DFT results

Crystal	System	Functional	Remark	Reaction barrier referenced to the separately adsorbed reactants [eV]
step in which adsorbed CH₃C(O)CC(CH)O and adsorbed O react to give adsorbed CH₂C(O)CC(CH)O and adsorbed OH on Mo(110)	-	r²SCAN+rVV10//rev-vdW-DF2	the same calculation in rev-vdW-DF2 missed its lab check	1.66
reaction Ru(EtCp)(dmpd)* + H* → Ru(EtCp)* + Hdmpd* on Ru(10-15)	Hdmpd: 2,4-dimethyl-1,3-pentadiene, dmpd: 2,4-dimethylpentadienyl	r²SCAN+rVV10//rev-vdW-DF2	the same calculation in rev-vdW-DF2 missed its lab check; the barrier may be far too high, as the path may not begin at the reactant's lowest pose; only an estimate, as no saddle converged	1.86
step in which adsorbed CH₂CHCHCH₂ and adsorbed O react to give adsorbed CH₂CHCCH₂ and adsorbed OH on Ir(111)	-	r²SCAN+rVV10//rev-vdW-DF2	the same calculation in rev-vdW-DF2 missed its lab check; a lower path, on which other bonds change too, may exist	1.67
step in which adsorbed RhCl(PF₃)₂ and adsorbed Zn react to give adsorbed Rh(PF₃)₂ and adsorbed ZnCl on Rh(111)	-	rev-vdW-DF2	this method missed its lab check; the saddle is only one stage's, and another may be higher; DFT didn't follow the whole path; the top lies below the separated reactants or products	0.07